Computed values

clean (110) surface of molybdenum, reaction Mo(CO)6 → Mo(CO)5* + CO* at a full inhibitor layer of 2,2,6,6-tetramethyl-3,5-heptanedione (enol) (bound by Hthd → C11H19O2* + ½ H2; 1.3 per nm²), less one molecule per cell,, in-plane cell area 1.54 nm²; optB88-vdW//r²SCAN+rVV10 (remark: not checked against measurements); reaction energy (from the separated reactants to the adsorbed products): -4.99 eV
CH2CHCHCHO* + O* -> CH2CHCHCO* + OH* on Ir (211); r²SCAN+rVV10//rev-vdW-DF2 (remark: not checked against measurements); reaction energy (each species adsorbed separately): 0.39 eV
clean (0001) surface of ruthenium, reaction Hf(MeCp)2Me(OMe) → C14H19HfO* + H* (by C-H scission; Hf(MeCp)2Me(OMe) = methoxo(methyl)bis(methylcyclopentadienyl)hafnium) at a full inhibitor layer of (dimethylamino)trimethylsilane (bound by SiMe3(NMe2) → SiC5H14N* + ½ H2; 1.9 per nm²), less one molecule per cell,, in-plane cell area 1.57 nm²; optB88-vdW//r²SCAN+rVV10 (remark: not checked against measurements; other bonds change too; the inhibitors move aside, over an unknown barrier); reaction energy (from the separated reactants to the adsorbed products): -2.30 eV
amorphous TiO2 surface bearing 4.1 OH groups per nm², reaction O-H* + HfCpCl3 → O-Hf(C5H5)Cl2* + HCl (HfCpCl3 = trichloro(cyclopentadienyl)hafnium), in-plane cell area 1.46 nm²; optB88-vdW//r²SCAN+rVV10 (remark: not checked against measurements; one patch of a glass that a learned potential made); reaction energy (from the separated reactants to the adsorbed products): -1.32 eV; reaction energy (from the separated reactants to the separated products): -0.78 eV; desorption energy of the gaseous product: 0.54 eV
hydroxylated monoclinic HfO2(-111) surface with 2.3 terminal and 2.3 bridging OH groups per nm², reaction aniline → NHPh* + H* (by N-H scission), in-plane cell area 1.31 nm²; ωB97M-V//r²SCAN+rVV10 (remark: not checked against measurements; the reference surface relaxed to a lower form; the surface rearranged as it relaxed); reaction energy (from the separated reactants to the adsorbed products, with the surface annealed): -0.96 eV
CH3OH(a) → CH2OH(a) + H(a) on CoAl(110)-Al/Co; r²SCAN+rVV10//rev-vdW-DF2 (remark: not checked against measurements; the slab's lower magnetic state isn't used); reaction energy (each species adsorbed separately): -0.69 eV
reaction Pt(MeCp)(CH3)3* → Pt(MeCp)(CH2)(CH3)2* + H* on Si-terminated PtSi(011) (axes b < a < c); rev-vdW-DF2 (remark: this method puts whole depositions too far uphill); reaction energy (each species adsorbed separately): -1.84 eV
elementary step CCC* → C2* + C* on CoSi(100) with mixed Co/Si termination; rev-vdW-DF2 (remark: not checked against measurements; the surface itself rearranges); reaction energy (each species adsorbed separately): 0.67 eV
CCHC* → CHC* + C* on Ni(111); optB88-vdW//rev-vdW-DF2 (remark: not checked against measurements); reaction energy (each species adsorbed separately): 0.25 eV
Ta(110) bearing 3.3 terrace Cl per nm², etch step *TaCl4 + *Cl → TaCl5(g) (the Ta is an adatom, and takes Cl from the terrace), 1.23 nm² slab cell; r²SCAN+rVV10 (remark: not checked against measurements); reaction energy (to the separated products): 5.93 eV
bare (100) face of TiN, reaction HexSH → C6H13S* + H* (by S-H scission, on the surface's metal atoms; HexSH = hexanethiol), in-plane cell area 1.16 nm²; optB88-vdW//r²SCAN+rVV10 (remark: not checked against measurements); reaction energy (from the separated reactants to the adsorbed products, with the surface annealed): -1.63 eV
reaction Al(N(CH3)2)2(Cp)* → Al(N(CH3)2)2* + (Cp)* on Al-terminated Al3Ta(110); RPBE//rev-vdW-DF2 (remark: this method puts whole depositions too far uphill); reaction energy (each species adsorbed separately): -0.36 eV